First-principles data

AlN(0001) with 0.75 ML NH$_2$ and 0.25 ML NH$_3$ together capping every top Al atom, Cl atom (in Cl3Si; bonded to Si; one of 3 alike) of reacted SiCl4 (split into Cl3H2NSi (with NH2 from the slab, with no bond to the surface) and Cl (on Al)), adsorption density 1.00 nm⁻² / r2SCAN on r2SCAN+rVV10 geometries (remark: the slab has an unscreened polarization field; other products may be lower) / net Bader charge of the chlorine atom in the ground state -0.75 e / QTAIM charge of Cl in the presence of the core hole, including the hole's charge 0.04 e / extra electrons in the adsorbate's Bader volumes with the core hole relative to the ground state (overestimate of charge transfer) 0.13 / spread of the Cl 2p3/2 initial-state shifts across like atoms (highest minus lowest) 0.06 eV
clean (110) surface of molybdenum, C atom (in C12H11Mo; bonded to 2 C and Mo, and to 2 Mo of the surface) of reacted Mo(C6H6)2 (split into C12H11Mo (on Mo) and H (on Mo)), adsorption density 0.89 nm⁻² / PBEsol ΔSCF on r2SCAN+rVV10 geometries (remark: not checked against measurements; other products may be lower) / core-level C 1s binding-energy shift (relative to C bonded to H, 2 C and Mo in gaseous Mo(C6H6)2, after adding the adsorbate-free surface's work function) -0.96 eV
gas-phase dissociation Ir(acac)(CO) → Ir(CO) + acac, acac: acetylacetonato / ωB97M-V//ωB97X-D3(BJ) (remark: not checked against measurements) / bond strength (BDE, 0 K) 3.51 eV
amorphous Ga-Zn oxide (Ga:Zn = 2:1), Ga atom (neighbours O at 1.81, 1.85, 1.88 and 1.94 Å; nearest metal Ga at 2.79 Å; 4.61 Å from the defect) at an O vacancy holding one H (charge 0; as H on metal; the missing O was bonded to 2 Ga and 1 Zn; nearest metals Zn at 1.9 Å, Ga at 2.0 Å, Ga at 2.5 Å, Ga at 2.7 Å and Ga at 3.2 Å) / r2SCAN (remark: not checked against measurements; a learned potential made the glass; this method's Ga and In couplings were 30 to 70% too small in two measured radicals; the isotropic part lacks core polarization; this form is never the stable one in HSE06) / isotropic component of the ⁶⁹Ga hyperfine coupling tensor 24.9 MHz / smallest-magnitude principal component of the ⁶⁹Ga HFC tensor 23.8 MHz / principal ⁶⁹Ga hyperfine coupling constant of intermediate magnitude 24.8 MHz / ⁶⁹Ga hyperfine tensor eigenvalue of greatest magnitude 26.2 MHz
gaseous Al(NMe2)2⁺, cation of: bis(dimethylamido)aluminium / ωB97M-V//ωB97X-D3(BJ) / GS spin multiplicity 1
Sc + Cu system (two neutral atoms in free space), pair potential normalized to the Coulomb repulsion of the bare nuclei, lowest electronic state obtained / scalar-relativistic r2SCAN (remark: not checked against measurements) / screening function at an interatomic distance of 1.8 Å 4.46e-05 / screening function at an interatomic distance of 2 Å -0.000260 / screening function at an interatomic distance of 2.2 Å -0.000459
substitutional N at the O site in low-density amorphous InGaZnO$_4$ (ρ = 5.24 g/cm³), O site originally coordinated by two Ga (1.81, 1.86 Å) and one Zn (2.00 Å), Fermi level at the CBM, referenced to ½N$_2$ and ½O$_2$ / r2SCAN (remark: a learned potential made the glass; not checked against measurements, and a related check on crystals missed; a single hole may be bound too weakly; one site in one model) / E$_{form}$, charge state 0 4.47 eV
amorphous HfO$_2$ with 6.7 OH/nm², reaction O-H* + PH3 → O-PH2* + H2, supercell area of 1.19 nm² / optB88-vdW//r2SCAN+rVV10 (remark: not checked against measurements; one patch of a glass that a learned potential made) / ΔE$_{rxn}$ (separated reactants → adsorbed products) -0.11 eV / net reaction energy with reactants and products at infinite separation -0.01 eV / product desorption energy 0.10 eV
amorphous TiO2 with 4.1 OH per nm², reaction O-H* + TiCl4 → O-TiCl3* + HCl, 1.46 nm² cell, gas at 10 Pa / transition-state theory on ωB97M-V//r2SCAN+rVV10 (remark: r2SCAN+rVV10 missed its lab check on sticking probabilities; a higher saddle may lie on the way; one patch of a glass that a learned potential made) / log10(k$_{rev}$/s⁻¹) at 250 °C 9.5 / log10 of the reaction probability per impingement at T = 250 °C 0.0
elementary step cyclo[C(C(C)(CH))CCC(CH$_3$)(O)CHCH]* -> cyclo[C(C(C)$_2$)CCC(CH$_3$)(O)CHCH]* + H* on the Ru(10-11) surface / harmonic transition-state theory on optB88-vdW//rev-vdW-DF2 (remark: the same calculation in rev-vdW-DF2 missed its lab check on barriers) / log10 of the forward rate constant in s⁻¹ at 200 °C 3.7 / log10 of the forward rate constant in s⁻¹ at 300 °C 5.3 / log10 of the forward rate constant in s⁻¹ at 400 °C 6.5 / log10 of the reverse reaction rate per site in s⁻¹ at unit coverages and 300 °C 7.2
α-germanium, V$_{\mathrm{Ge}}$-V$_{\mathrm{Ge}}$ pair, at the measured lattice, charge -2, spin 1, about C2h symmetry, nucleus: Ge with 4 Ge at 2.45 to 2.49 Å, 2.49 Å from the atom with the most spin, mean of 4 alike / r2SCAN on HSE06 geometries (remark: the ground state is unsure; probably depends on the cell's size) / spin density integrated over the atom's Voronoi cell 0.026 electrons
the gas-phase dissociation GeH3Ph → GeH3 + Ph / CCSD(T)//ωB97X-D3(BJ) (remark: not checked against measurements) / bond strength (BDE, 0 K) 3.78 eV
gas-phase reaction SiCl(CH3)3 + cyclo[CH2SiH2CH2SiH2] → Si(CH3)3(CH2SiH2CH2SiH2Cl), second reactant: a molecular model of a carbosilane ring of two Si; surface modeled: a low-k organosilicate / ωB97M-V//ωB97X-D3(BJ) (remark: not checked against measurements; another of the model's groups binds in the highest saddle, which may lie too low) / activation enthalpy at 298 K relative to the separated reactants on the singlet surface 191.7 kJ mol⁻¹
reaction Al(N(CH3)2)(Cp)* → Al(N(CH3)2)* + (Cp)* on Al-terminated θ-CuAl2(001) / optB88-vdW//rev-vdW-DF2 (remark: the same calculation in rev-vdW-DF2 missed its lab check) / intrinsic activation energy of the surface step, from the adsorbed reactant 0.68 eV
tetragonal (P42/nmc) HfO$_2$ doped with 75 at.% Zr (cation basis), relaxed lattice parameters and positions (zero stress), one Zr$_{24}$Hf$_8$O$_{64}$ SQS, no configurational averaging / HSE06 / pseudocubic lattice parameter, shortest axis 5.070 Å / intermediate edge length of the pseudocubic cell 5.070 Å / long-axis lattice parameter of the pseudocubic cell 5.197 Å
beta-silicon nitride, point defect V$_{\mathrm{Si}}$, charge -1, spin 1/2, about C1 symmetry, nucleus: N with 1 N at 1.50 Å and 2 Si at 1.73 to 1.77 Å, part of the defect, 4.01 Å from the atom with the most spin / r2SCAN on HSE06 geometries / ¹⁴N nuclear quadrupole coupling constant 7.01 MHz / spin density integrated over the atom's Voronoi cell -0.001 electrons